Simulation summary

crystal & space group & system & functional & remark & result \\
\hline
Al7 Ba1 Ca1 Ga1 & P2, monoclinic & biaxial ε$_{∥}$ = +2%, (010) plane & PBE & doubtful & smallest first-neighbour distance of calcium 3.388 Å \\
Ca2 O4 Si1 & P2$_{1}$/c, monoclinic & - & PBEsol & - & smallest first-neighbour distance of calcium 2.283 Å; maximum first-shell Ca–neighbour separation r$_{max}$ 2.583 Å \\